According to PBEsol, HfSn<sub>3</sub>O<sub>8</sub> (C2/m) has a formation enthalpy of -2.22 eV atom⁻¹.

At the WC level, YAlN<sub>2</sub> (C2/m) (remark: doubtful: it includes the strain energy of another functional's geometry) shows a formation enthalpy of -1.59 eV atom⁻¹.

At the SevenNet-0 (machine-learned potential) level, Ni<sub>7</sub>Sb (P-6m2) (remark: without LO-TO splitting) shows a highest-frequency Γ mode without LO–TO splitting of 257 cm-1.

According to SevenNet-0 (machine-learned potential), Ti<sub>2</sub>Ru<sub>3</sub>IrCo<sub>2</sub> (Pmm2) (remark: doubtful: it relaxed to a cell whose proportions differ from the given one's by over 8%; without LO-TO splitting) has a highest-frequency Γ mode without LO–TO splitting of 244 cm-1.